First-principles data

- N-containing Σ = 17 (530)[001] symmetrical tilt boundary in BCC W, 1.14 solute atoms per nm²: RPBE (remark: the same calculation in r2SCAN missed its lab check) minimum segregation energy over all sites, relative to the most stable bulk W site (negative if bound) -2.37 eV